Calculated properties

Compound, Symmetry, Method, Result
YHf2Ir2, No. 69, r²SCAN+SOC, DOS within ~0.4 eV of EF 0.733 states/eV per atom
CaHfSb2, Cm, SG4, DOS within ~0.4 eV of EF 0.319 states/eV per atom
Ti3Mo3Ge2Si, P-62m, HISS, DOS within ~0.4 eV of EF 0.461 states/eV per atom
Ir3WO8, No. 71, vdW-DF2, DOS within ~0.4 eV of EF 0.446 states/eV per atom; highest spin magnetic moment among all atomic sites 0.000 Bohr magnetons